| Compound | System | Method | Remark | Result |
|---|---|---|---|---|
| InGaZnO$_{4}$ in the amorphous state | O atom (bonded to 1 In and 3 Zn; 2.70 Å from the defect) at an O vacancy holding one H (charge -1; as H on metal; the missing O was bonded to 2 Ga and 1 Zn; nearest metals Ga at 1.9 Å, Zn at 2.1 Å, Ga at 2.7 Å, Ga at 3.1 Å and Zn at 3.4 Å) | r2SCAN meta-GGA | such values missed their lab check; a learned potential made the glass; it may ionize in a larger cell; metals trap two of the electrons, and in HSE06 such forms are almost never as stable as charge +1 | C_Q (e²qQ/h) of ¹⁷O -2.53 MHz; EFG tensor asymmetry 0.30 |
| amorphous mixed oxide of indium, gallium and zinc in the atomic proportions 2:1:2 | O atom (bonded to 2 In and 1 Ga; to 2 In, 1 Ga and 1 Zn without the defect; 2.71 Å from the defect) at an O vacancy holding one H (charge -1; as H on metal; the missing O was bonded to 3 In and 1 Ga; nearest metals Ga at 1.6 Å, In at 2.2 Å, In at 2.4 Å, In at 2.5 Å and Ga at 3.4 Å) | LAK on r²SCAN geometries | such values missed their lab check; a learned potential made the glass; it may ionize in a larger cell; metals trap two of the electrons, and in HSE06 such forms are almost never as stable as charge +1; includes a lasting rearrangement of the glass | C_Q (e²qQ/h) of ¹⁷O 3.52 MHz |
| amorphous InGaO_x (In/Ga = 1/1) | O atom (bonded to 3 In; 3.07 Å from the defect) at an O vacancy holding one H (charge -1; as H on metal; the missing O was bonded to 1 In and 2 Ga; nearest metals In at 1.5 Å, Ga at 1.7 Å, Ga at 2.7 Å, Ga at 3.5 Å and In at 3.7 Å) | r2SCAN meta-GGA | such values missed their lab check; a learned potential made the glass; metals trap two of the electrons, and in HSE06 such forms are almost never as stable as charge +1 | C_Q (e²qQ/h) of ¹⁷O 5.17 MHz; EFG tensor asymmetry 0.70 |
| amorphous mixed oxide of indium, gallium and zinc in the atomic proportions 5:1:6 | O atom (bonded to 4 Zn at 1.89 to 2.09 Å), undefected host, quenched structure no. 3 | LAK on r²SCAN geometries | such values missed their lab check; a learned potential made the glass | C_Q (e²qQ/h) of ¹⁷O -2.75 MHz |
| amorphous mixed oxide of indium, gallium and zinc in the atomic proportions 3:1:2 | O atom (bonded to 2 In and 2 Ga; 3.38 Å from the defect) at an O vacancy (charge 0; the missing O was bonded to 1 In, 1 Ga and 2 Zn; nearest metals In at 1.4 Å, Zn at 1.8 Å, Zn at 2.6 Å, Ga at 3.0 Å and Ga at 3.6 Å) | HSE06 on r²SCAN geometries | such values missed their lab check; a learned potential made the glass | C_Q (e²qQ/h) of ¹⁷O -4.00 MHz |
| amorphous mixed oxide of indium, gallium and zinc in the atomic proportions 1:3:2 | O atom (bonded to 1 In, 2 Ga and 1 Zn; to 2 Ga and 1 Zn without the defect; 2.44 Å from the defect) at an O vacancy (charge +2; the missing O was bonded to 1 In, 1 Ga and 1 Zn; nearest metals In at 2.2 Å, Ga at 2.5 Å, Zn at 2.7 Å, Zn at 3.0 Å and Ga at 3.8 Å) | HSE06 on r²SCAN geometries | such values missed their lab check; a learned potential made the glass; includes a lasting rearrangement of the glass | C_Q (e²qQ/h) of ¹⁷O -4.79 MHz |
| amorphous mixed oxide of indium, gallium and zinc in the atomic proportions 1:1:4 | O atom (bonded to 1 In, 1 Ga and 1 Zn at 1.81 to 2.11 Å), undefected host, quenched structure no. 1 | r2SCAN meta-GGA | such values missed their lab check; a learned potential made the glass | C_Q (e²qQ/h) of ¹⁷O 3.84 MHz; EFG tensor asymmetry 0.83 |
| amorphous mixed oxide of indium, gallium and zinc in the atomic proportions 1:2:1 | O atom (bonded to 1 In and 3 Ga at 1.84 to 2.52 Å), undefected host, quenched structure no. 2 | r²SCAN with semicore states | such values missed their lab check; a learned potential made the glass | C_Q (e²qQ/h) of ¹⁷O 4.03 MHz |